Calculations on In2V3TaC2 (space group P3m1) with PBEsol+SOC yield a density of states within about 0.2 eV of the Fermi level of 0.661 states/eV per atom.